Q: What does DFT (LDA) give for a (001) thin film of ordered Mg2In2.5Ga0.5 (thickness t ≈ 14 Å (ordered-cell indices))?
A: The WF is 4.1 eV.

Q: What does HSE06+D3(BJ) give for a neutral Se_i center in AlSbSe4 (space group C2/m, #12) (36-atom supercell)?
A: The mean density of states in a window of roughly ±0.4 eV centred on EF is 0.237 states/eV per atom.